DFT results

| Formula | Functional | Phonon-limited resistivity at 77 K by Ziman's formula in r2SCAN, with any correction for spin-orbit coupling [μΩ cm] |
|---|---|---|
| Hf$_{3}$InC$_{2}$ MAX phase | the Boltzmann equation for a metal (r²SCAN, scaled by Ziman's formula, with PBEsol's spin-orbit correction) | 2.78 |